formula, case, theory, remark, Ni 2p3/2 CLS relative to the substrate component [eV]
pristine (010) facet of Pnma NiSi (smallest lattice constant b), "surface Ni atom (bonded to 5 Si, and to As of the adsorbate; 0.1 Å below the adsorbate-free surface's top heavy atom) beside reacted AsH3 (split into AsH (on Ni and Si) and 2 × H (on Si)), coverage 0.89 per nm²", PBEsol ΔSCF on r2SCAN+rVV10 geometries, "its lab check passed, but had no case like this; the thin slab distorts; the surface is metastable, as it has a lower form; other products may be lower", -0.54